Compound & Symmetry & Case & Method & Result & expt. \\
\hline
α-PbO2-type GeO2 & Pbcn & (001) surface, 4.8 Å film & PBE & electron affinity (EA) 4.84 eV & - \\
orthorhombic Ga$_4$P$_3$As & Amm2 & neutral vacant P site (Va$_{P}$) (site 2 of 2), 32-atom cell & PBEsol0 & theoretical largest spacing between adjacent energy levels near the Fermi level 0.876 eV; theoretical E$_{LUMO}$ − E$_{HOMO}$ 0.000 eV & GaP0.75As0.25 (alloy, F-43m): band gap 2.12 eV (300 K, indirect, single-crystal epitaxial film, optical measurement) \\